TeSe3O8 (C2) was studied in r2SCAN+D3(BJ)-ATM, where its hole effective mass (harmonic mean over directions) equals 2.457 mₑ.

SbBiTeSe2 (Cm) was studied in DFT (LDA) (remark: doubtful: the gap is so narrow that the bands may be inverted), where its hole effective mass (harmonic mean over directions) equals 0.190 mₑ.